First-principles data

Q: What does r2SCAN give for Cl on C's site in 3C-SiC [F-43m]?
A: The QTAIM charge of the Cl atom with the defect in the +3 charge state is -0.94 e, the QTAIM charge of the Cl atom with the defect in the +2 charge state is -0.92 e and the QTAIM charge of the Cl atom with the defect in the +1 charge state is -0.90 e.

Task: estimate the PBE0-D3(BJ)//ωB97X-D3(BJ) result for gaseous IrOBr3 (name: tribromooxoiridium) (remark: not checked against measurements).
Answer: IE_v 9.44 eV, adiabatic ionization energy (AIE) 9.37 eV, E(neutral) − E(anion) with both at the neutral equilibrium geometry 2.86 eV, adiabatic electron affinity (EA_a) 3.47 eV and vertical detachment energy of the anion 4.20 eV

Q: What does r2SCAN+rVV10 give for the perovskite phase of SrZrO<sub>3</sub> (Pnma, fully optimized at zero pressure) (remark: not checked against measurements)?
A: The O contribution to the valence band maximum is 0.95, the Zr contribution to the conduction band minimum is 0.85, the Sr contribution to the conduction band minimum is 0.08 and the O contribution to the conduction band minimum is 0.07.

Q: What does r2SCAN give for a vacancy of P next to interstitial H in zinc-blende GaP [F-43m] (in its lowest form at each charge) (remark: not checked against measurements)?
A: The lowest principal elastic dipole moment at charge -1 and E<sub>F</sub> = E<sub>v</sub> (positive sign: defect expands the lattice) is -16.1 eV, the second-largest principal value of the elastic dipole tensor P<sub>ij</sub> at q = -1 with the Fermi level at the valence band edge (positive sign for expansion) is -4.4 eV and the maximum eigenvalue of the elastic dipole tensor P<sub>ij</sub> for q = -1 and E<sub>F</sub> = E<sub>VBM</sub> (positive = expansive) is 1.6 eV.

Q: What does optB88-vdW//rev-vdW-DF2 give for the reaction CH3C(O)C(CH)CH2* → CH2C(CH)C(CH2)O* + H* on Ru(10-11) (remark: the same calculation in rev-vdW-DF2 missed its lab check)?
A: The E<sub>TS</sub> − E<sub>IS</sub>, with the adsorbed reactant as initial state is 0.65 eV.

Task: estimate the transition-state theory on r2SCAN+rVV10 result for the reaction Mo(CO)6 → Mo(CO)5* + CO at a full inhibitor layer of pivalic acid (bound by tBuCOOH + OH* → C5H9O2* + H2O; 2.8 per nm²) on a-SiO<sub>2</sub> slab with 4.1 surface OH per nm² (supercell area 1.45 nm², p<sub>gas</sub> = 10 Pa) (remark: not checked against measurements; one patch of a glass that a learned potential made; the slab has a lower form; with estimated vibrations).
Answer: log10 of the net rate per site in s⁻¹ at 150 °C, ignoring competing reactions -18.6, log10 of the net rate per site in s⁻¹ at 250 °C, ignoring competing reactions -15.1 and log10 of the net rate per site in s⁻¹ at 350 °C, ignoring competing reactions -12.7

Q: What does PBEsol give for wurtzite AlN with Mg on 25% of the cation sites and Ta on 12.5% of the cation sites (stress-free, one quasi-random Al30Mg12Ta6N48 cell)?
A: The ε<sub>⊥</sub>(0) relative to c at fixed strain is 9.48 and the static dielectric constant parallel to c at constant strain, ε<sub>∥</sub>^S is 12.12.

Task: estimate the ωB97X-D3(BJ) result for the reactant complex of the gas-phase ligand exchange WOCl4 + SiH3N(CH3)2 → WO(N(CH3)2)Cl3 + SiH3Cl (multiplicity = 1).
Answer: Si-Cl bond distance (bond that forms during the reaction) 3.14 angstrom and Mayer bond order of the Si–Cl bond formed in the reaction 0.07